compound  symmetry  method  C11 [GPa]  C12 [GPa]  C13 [GPa]  C33 [GPa]  C44 [GPa]  C14 [GPa]
NP3Sr6  R-3, #148  r2SCAN+rVV10  70.5  28.9  31.1  31.5  14.8  -2.5